HSE06 hybrid DFT run on antiferrodistortive strontium titanium trioxide, Pd dopant on a Ti site (Pd_Ti), charge -2, spin 1, about Ci symmetry, nucleus: Ti with 6 O at 1.80 to 2.02 Å, 3.9 Å from the atom with the most spin, mean of 4 alike (remark: not checked against measurements; some of the distortion may be the host's own) finished: quadrupole coupling eQVzz/h of ⁴⁷Ti = -28.4 MHz, field-gradient asymmetry η = 0.18